Calculations on SnTe2 [P63mc] (-3% uniaxial strain along [0001]) with DFT-LDA (remark: doubtful) yield a density of states within about 0.2 eV of the Fermi energy of 0.502 states/eV per atom.
With GGA-PBEsol, we obtain for ordered Mg₀.₅Zn₀.₅HfPt₂ [R-3m, no. 166] (uniaxially strained by +2.4% along [0001], zero transverse strain) a density of states within about 0.2 eV of the Fermi energy of 0.501 states/eV per atom, an energy relative to the unstrained structure of 7.107 meV atom⁻¹ and a stress along the uniaxial loading direction (positive for tension) of 5.419 GPa.
Calculations on CoIn8 [P-62m] (-1.5% biaxial strain in the (0001) plane) with GGA-PBEsol yield a density of states within about 0.2 eV of the Fermi energy of 0.453 states/eV per atom and an average in-plane stress (σ_xx + σ_yy)/2 (tensile > 0) of -0.832 GPa.
Calculations on RhNi3Ag2 [Amm2] with r²SCAN yield a density of states within about 0.2 eV of the Fermi energy of 1.084 states/eV per atom, a spin polarization near the Fermi level of -74.25 % and a maximum local spin moment of 0.783 μ_B.
Calculations on Ru₃Co₂Al₅ [R-3m, no. 166] with GGA-PBEsol yield a density of states within about 0.2 eV of the Fermi energy of 0.671 states/eV per atom.
Calculations on TaCoIr [Cmcm, no. 63] (at the lattice parameters of TaCoNi) with GGA-PBEsol yield a density of states within about 0.2 eV of the Fermi energy of 0.769 states/eV per atom.
Calculations on Hf₄AuGeC₂ [P-6m2, no. 187] ((0001) plane strained biaxially by +3%, remaining dimensions unchanged) with DFT-LDA yield a density of states within about 0.2 eV of the Fermi energy of 0.475 states/eV per atom.
With r²SCAN, we obtain for Pd2CoSn4 [C2/m] (-3% biaxial strain in the (001) plane) a density of states within about 0.2 eV of the Fermi energy of 0.433 states/eV per atom, an energy relative to the unstrained structure of 11.84 meV atom⁻¹ and an average in-plane stress (σ_xx + σ_yy)/2 (tensile > 0) of -3.383 GPa.
With r²SCAN+SOC, we obtain for Pt₂In₃ [P-3m1, no. 164] a density of states within about 0.2 eV of the Fermi energy of 0.217 states/eV per atom.
With r²SCAN, we obtain for Ir₅Ag [P4/mmm, no. 123] (at the lattice parameters of Ir₅Cu) a density of states within about 0.2 eV of the Fermi energy of 0.829 states/eV per atom, a polycrystalline shear modulus in the Voigt-Reuss-Hill approximation of 197.6 GPa, a Young's modulus (Voigt–Reuss–Hill average) of 509.7 GPa, a single-crystal elastic constant C11 of 689.3 GPa, a single-crystal elastic constant C12 of 224.9 GPa and a single-crystal elastic constant C13 of 309.3 GPa.
Calculations on V3CP [Cmcm] with EV93 yield a density of states within about 0.2 eV of the Fermi energy of 0.738 states/eV per atom.
Calculations on Ti₂MnNi₂CoAl₂ [P-4m2, no. 115] (at the lattice parameters of Ti₂MnRh₂CoAl₂) with r²SCAN yield a density of states within about 0.2 eV of the Fermi energy of 0.616 states/eV per atom.
Calculations on AuPd₃ [Cmmm, no. 65] (at 1.5 GPa) with OFR2 yield a density of states within about 0.2 eV of the Fermi energy of 1.453 states/eV per atom and a mean Fermi speed of 2.766 10⁵ m/s.
With vdW-DF3-opt2, we obtain for ZnCd2S2Se [I4mm] a density of states within about 0.2 eV of the Fermi energy of 0.185 states/eV per atom.
Calculations on orthorhombic strontium molybdate(IV) (applied [100]–[001] shear of +6.75%) with OFR2 yield a density of states within about 0.2 eV of the Fermi energy of 0.419 states/eV per atom.
Calculations on Y₂WCo₂ [Immm, no. 71] with BEEF-vdW yield a density of states within about 0.2 eV of the Fermi energy of 0.914 states/eV per atom.